compound; system; method; interlayer binding energy of the bilayer [J m⁻²]
BiSbSe3; nanosheet, bilayer, parallel stacking, Se above subsurface Se; PBE+D3(BJ); 0.403
WSe2; sheet, two layers, parallel, Se over Se; rev-vdW-DF2; 0.229
GeBi2Te4; nanosheet, bilayer, parallel stacking, Te above subsurface Te; rev-vdW-DF2; 0.330
SnZnSe2; sheet, two layers, parallel, Se over a hollow; PBE+D3(BJ); 0.317
BiSbSTe2; nanosheet, bilayer, parallel stacking, Te over Sb; PBE+D3(BJ); 0.352
BSb; nanosheet, parallel bilayer, Sb-on-Sb stacking; rev-vdW-DF2; 0.164
CdCl2; sheet, two layers, parallel, Cl over a deeper Cl; LDA; 0.223
MoS2; nanosheet, parallel-stacked bilayer with S in the hollow position; PBE+D3(BJ); 0.503
WSeTe; sheet, two layers, turned 180°, Se over Te; LDA; 0.093
InGaS2; sheet, two layers, parallel, S over S; rev-vdW-DF2; 0.160
Sb2SeTe2; nanosheet, 2L, θ = 180°, Te atop Se; MACE-MPA-0+D3(BJ) (machine-learned potential); 0.268
WSSe; nanosheet, bilayer, parallel stacking, Se over S; PET-OMat-S+D3(BJ) (machine-learned potential); 0.393